Simulation summary

formula; case; functional; remark; result
a-Si3N4 surface bearing 4.3 NH2 groups and 4.3 NH groups per nm²; "reaction Mo(CO)6 → Mo(CO)5* + CO at a full inhibitor layer of 1,2,4-triazole (bound by triazole + NH2* → C2H2N3* + NH3; 3.4 per nm²), less one molecule per cell,, 10 Pa gas pressure, 1.16 nm² cell"; transition-state theory on r2SCAN+rVV10; "not checked against measurements; its edge-sharing tetrahedra may be unusually reactive; one patch of a glass that a learned potential made; the slab has a lower form; with estimated vibrations"; "log₁₀ of the net reaction rate per surface site (s⁻¹) at 150 °C, side reactions ignored -11.8; log₁₀ of the net reaction rate per surface site (s⁻¹) at 250 °C, side reactions ignored -9.6; log₁₀ of the net reaction rate per surface site (s⁻¹) at 350 °C, side reactions ignored -8.1"
splitting of a free TaFCl molecule into neutral TaCl and F fragments; -; ωB97M-V//ωB97X-D3(BJ); "not checked against measurements; includes a large, rough spin-orbit shift; a ground state's spin is unsure"; BDE(0 K) 6.45 eV